Calculated properties

formula  space group  case  theory  remark  result
tetragonal AlGe2Pd7  I4/mmm  -  LDA  -  density of states within about 0.2 eV of the Fermi level 0.298 states/eV per atom
orthorhombic AsCW3  Cmcm  -  HSE06  -  density of states within about 0.2 eV of the Fermi level 0.497 states/eV per atom
trigonal ordered Hf0.5Zr0.5S1.5Te0.5  P3m1  -  LDA  -  density of states within about 0.2 eV of the Fermi level 0.269 states/eV per atom
Cr3Ge  Pm-3n  +0.5% uniaxial strain along [111]  mBEEF  -  density of states within about 0.2 eV of the Fermi level 0.703 states/eV per atom; energy relative to the unstrained cell 0.263 meV/atom; uniaxial stress, positive in tension 1.643 GPa
monoclinic CuPd6  C2/m  -  r2SCAN  -  density of states within about 0.2 eV of the Fermi level 1.498 states/eV per atom
CdSnTe2  P4/mmm  on the lattice of PbSnTe2  WC  -  density of states within about 0.2 eV of the Fermi level 0.275 states/eV per atom; mean Fermi velocity 5.494 10⁵ m/s
tetragonal AuIn5Sc  P4/mmm  -2% [001] uniaxial strain  HSE06  -  density of states within about 0.2 eV of the Fermi level 0.340 states/eV per atom
rhombohedral CoPd5  R32  under an applied pressure of 12 GPa  BLYP  -  density of states within about 0.2 eV of the Fermi level 1.245 states/eV per atom; spin polarisation near the Fermi level -65.90 %; largest spin moment on one atom 2.113 μB
EuNiCu2  R3m  -  HSE06  -  density of states within about 0.2 eV of the Fermi level 0.299 states/eV per atom; spin polarisation near the Fermi level 10.88 %; largest spin moment on one atom 6.714 μB
orthorhombic Co4Fe4NiPt  Amm2  -  r2SCAN  -  density of states within about 0.2 eV of the Fermi level 0.735 states/eV per atom; spin polarisation near the Fermi level -66.62 %; largest spin moment on one atom 2.961 μB
rhombohedral BiCdSSe  R3m  -  PBEsol  -  density of states within about 0.2 eV of the Fermi level 0.554 states/eV per atom
HfZrAsP  P-6m2  -  HISS  -  density of states within about 0.2 eV of the Fermi level 0.199 states/eV per atom
rhombohedral BSbSe  R-3m  -  HISS  -  density of states within about 0.2 eV of the Fermi level 0.096 states/eV per atom
tetragonal Cd3Pb2SeTe4  I4mm  under an applied pressure of 6 GPa  SOGGA11  -  density of states within about 0.2 eV of the Fermi level 0.145 states/eV per atom
trigonal Au2In2Sn  P-3m1  -  LDA  doubtful: the k-mesh, or the interpolation on it, may be too coarse  density of states within about 0.2 eV of the Fermi level 0.392 states/eV per atom
cubic FeGa  Pm-3m  at the lattice parameters of AgGa  rev-vdW-DF2  -  density of states within about 0.2 eV of the Fermi level 1.581 states/eV per atom; mean Fermi velocity 2.611 10⁵ m/s; spin polarisation near the Fermi level -73.94 %; largest spin moment on one atom 2.645 μB
cubic Cu3In  Fm-3m  -  r2SCAN+SOC  -  density of states within about 0.2 eV of the Fermi level 0.258 states/eV per atom; mean Fermi velocity 12.79 10⁵ m/s
tetragonal InNi2U2  P4/mbm  -  r2SCAN+SOC  -  density of states within about 0.2 eV of the Fermi level 1.406 states/eV per atom; largest spin moment on one atom 1.828 μB; largest orbital moment on one atom, in size 1.217 μB
orthorhombic In3Pt4Tl  Fmmm  -  LDA  -  density of states within about 0.2 eV of the Fermi level 0.390 states/eV per atom
tetragonal Ge2Hf3  P4/mbm  biaxial ε∥ = -1.2%, (001) plane  HSE06  -  density of states within about 0.2 eV of the Fermi level 0.460 states/eV per atom; energy relative to the unstrained cell 5.355 meV/atom; mean in-plane stress, positive in tension -3.827 GPa
orthorhombic La2Ni3  Cmce  uniaxially strained by +2% along [001], zero transverse strain  PBEsol  -  density of states within about 0.2 eV of the Fermi level 0.852 states/eV per atom; energy relative to the unstrained cell 2.272 meV/atom; uniaxial stress, positive in tension 2.135 GPa
AuPbBi  F-43m  -  TM  -  density of states within about 0.2 eV of the Fermi level 0.393 states/eV per atom
In4AlAsSb4  R3m  -  PBEsol  -  density of states within about 0.2 eV of the Fermi level 0.041 states/eV per atom
hexagonal CaLa2Zn6  P6/mmm  +1.5% [0001] uniaxial strain  r2SCAN  -  density of states within about 0.2 eV of the Fermi level 0.732 states/eV per atom; energy relative to the unstrained cell 0.684 meV/atom; uniaxial stress, positive in tension 0.663 GPa
orthorhombic ordered Hf1.5Ti0.5Cu  Amm2  -  rMS-RPBEl  -  density of states within about 0.2 eV of the Fermi level 0.526 states/eV per atom
MnFe3Co3Pt  P4mm  -  optB88-vdW  not the ground state  density of states within about 0.2 eV of the Fermi level 1.214 states/eV per atom; spin polarisation near the Fermi level 2.79 %; largest spin moment on one atom 2.903 μB
MgMn2PbO6  R3  -  vdW-DF-cx  -  density of states within about 0.2 eV of the Fermi level 0.229 states/eV per atom; spin polarisation near the Fermi level 92.89 %; largest spin moment on one atom 2.907 μB
TiWN2  P3m1  +1.6% uniaxial strain along [1-100]  PBEsol  -  density of states within about 0.2 eV of the Fermi level 0.607 states/eV per atom; energy relative to the unstrained cell 1.288 meV/atom; uniaxial stress, positive in tension 2.301 GPa
trigonal Hg2MgTe3  P-3m1  -  HSE06  -  density of states within about 0.2 eV of the Fermi level 0.435 states/eV per atom
orthorhombic Ta3Zn2Zr  Fmm2  -  r2SCAN  -  density of states within about 0.2 eV of the Fermi level 0.770 states/eV per atom
Cd2ScPd3  P4/mmm  on the lattice of Mg2ScPd3  LDA (VWN)  -  density of states within about 0.2 eV of the Fermi level 0.407 states/eV per atom
tetragonal HfSiZr  I4/mmm  at the lattice parameters of ZrTiSi  PBEsol  -  density of states within about 0.2 eV of the Fermi level 0.482 states/eV per atom; shear modulus (Hill average) 86.96 GPa; Young's modulus (Hill average) 227.1 GPa; elastic constant C11 262.7 GPa; elastic constant C12 205.3 GPa; elastic constant C13 106.3 GPa